Computed values

| crystal | space group | case | method | remark | net spin on the atom (in its Voronoi cell) [electrons] |
|---|---|---|---|---|---|
| monoclinic hafnium oxide | P2_1/c, monoclinic | Sr_Hf–C_O complex, charge -1, spin 1/2, on the O site with 3 Hf at a mean 2.08 Å, about C1 symmetry, nucleus: O with 3 Hf at 2.04 to 2.15 Å, 2.71 Å from the atom with the most spin | r²SCAN on HSE06 geometries | - | 0.035 |
| 4H-silicon carbide | P6_3mc, hexagonal | Ag_Si, 4H polytype, charge -1, spin 1, on the hexagonal site of Si, about C3v symmetry, nucleus: Si with 4 C at 1.83 to 1.89 Å, 1.83 Å from the atom with the most spin, mean of 3 alike | r²SCAN on HSE06 geometries | - | 0.001 |
| diamond cubic Si | Fd-3m | Zn on Si's site next to interstitial Co, charge 0, spin 1/2, about Cs symmetry, nucleus: Si with 3 Si at 2.33 to 2.37 Å, 1 Zn at 2.44 Å and 1 Co at 2.64 Å, 2.64 Å from the atom with the most spin, mean of 2 alike | DD-PBE0 on HSE06 geometries | the ground state is unsure; may be spin-contaminated | 0.000 |
| baddeleyite (zirconia) | - | V_O–La_Zr complex, charge +2, spin 1/2, on the O site with 3 Zr at a mean 2.09 Å, about C1 symmetry, nucleus: La with 7 O at 2.24 to 3.00 Å, part of the defect, 3.29 Å from the atom with the most spin | r²SCAN on HSE06 geometries | - | -0.004 |